Calculated properties

r2SCAN gives Ag3AlGa2O6 (C2/m) (uniaxially strained by +1% along [001]) a lattice constant a of 5.106 Å, a lattice constant b of 8.844 Å, a lattice constant c of 6.476 Å, a density of 6.950 g/cm³, a mean distance to the nearest neighbour of 1.982 Å and a shortest distance from O to its first shell of neighbours of 1.922 Å.

r2SCAN predicts that AlCu2Ni (P4/mmm) has a lattice constant a of 3.539 Å, a lattice constant c of 3.711 Å, a density of 7.600 g/cm³ and a mean distance to the nearest neighbour of 2.503 Å.

r2SCAN predicts that Mn2OSe (Fdd2) has a lattice constant a of 7.202 Å, a lattice constant b of 7.316 Å, a lattice constant c of 10.62 Å, a density of 4.863 g/cm³ and a mean distance to the nearest neighbour of 2.147 Å.

HSE06 gives K2GaInO4 (P2/m) a lattice constant a of 5.505 Å, a lattice constant b of 3.190 Å, a lattice constant c of 6.330 Å, a density of 5.096 g/cm³, a mean distance to the nearest neighbour of 2.229 Å and a β of the conventional cell of 106.7 °.

HSE06 gives CdPb4STe4 (R-3m) (uniaxially strained by +3% along [1-100]) a lattice constant a of 4.559 Å, a lattice constant c of 54.15 Å, a density of 7.740 g/cm³, a mean distance to the nearest neighbour of 3.078 Å, a shortest distance from S to its first shell of neighbours of 2.994 Å and a longest distance from S to its first shell of neighbours of 3.146 Å.

r2SCAN predicts that CaP2Zn2 (P-3m1) (uniaxially strained by +3% along [11-20]) has a lattice constant a of 4.026 Å, a lattice constant c of 6.772 Å, a density of 3.997 g/cm³, a mean distance to the nearest neighbour of 2.521 Å, a shortest distance from Zn to its first shell of neighbours of 2.422 Å and a longest distance from Zn to its first shell of neighbours of 2.508 Å. As measured, unstrained CaP2Zn2 (CaAl2Si2 type, P-3m1) has a = 4.038, c = 6.836 Å (X-ray diffraction).

r2SCAN predicts that Cu2InGaSe2Te2 (C2) (-1.5% biaxial strain in the (001) plane) has a lattice constant a of 8.254 Å, a lattice constant b of 11.63 Å, a lattice constant c of 5.913 Å, a density of 5.907 g/cm³, a mean distance to the nearest neighbour of 2.485 Å and a shortest distance from Se to its first shell of neighbours of 2.412 Å.

HSE06 gives Cd5STe4 (R3m) a lattice constant a of 4.545 Å, a lattice constant c of 55.75 Å, a density of 5.516 g/cm³ and a mean distance to the nearest neighbour of 2.750 Å.

r2SCAN gives CuNi2Sn (I4/mmm) (ε_biax = +2% in the (001) plane) a lattice constant a of 3.934 Å, a lattice constant c of 6.701 Å, a density of 9.593 g/cm³, a mean distance to the nearest neighbour of 2.584 Å, a shortest distance from Cu to its first shell of neighbours of 2.584 Å and a longest distance from Cu to its first shell of neighbours of 2.782 Å.

r²SCAN+rVV10 predicts that ditin trioxide (R-3) (ε_biax = +2.4% in the (0001) plane) has a lattice constant a of 5.442 Å, a lattice constant c of 20.06 Å, a density of 5.529 g/cm³, a mean distance to the nearest neighbour of 2.097 Å, a shortest distance from Sn to its first shell of neighbours of 2.080 Å and a longest distance from Sn to its first shell of neighbours of 2.165 Å.

r²SCAN+rVV10 predicts that hexagonal GeSb4Te7 (P-3m1) (+0.75% uniaxial strain along [11-20]) has a lattice constant a of 4.272 Å, a lattice constant c of 23.99 Å, a density of 6.332 g/cm³, a mean distance to the nearest neighbour of 3.005 Å, a shortest distance from Sb to its first shell of neighbours of 2.992 Å and a longest distance from Sb to its first shell of neighbours of 3.178 Å. As measured, unstrained GeSb4Te7 (hexagonal, P-3m1) has a = 4.21, c = 23.65 Å. As measured, unstrained GeSb4Te7 (trigonal, P-3m1) has a density of 6.503 g/cm³ (calculated from lattice parameters).

r2SCAN gives Ag3Au2 (I4/mmm) (pressure: 3 GPa) a lattice constant a of 3.392 Å, a lattice constant c of 14.88 Å, a density of 13.91 g/cm³, a mean distance to the nearest neighbour of 2.822 Å and a mean distance from the Ag site to its first shell of neighbours of 2.966 Å.